rhombohedral AuO₂Y in R-3m; r²SCAN; formation energy: -2.45 eV per atom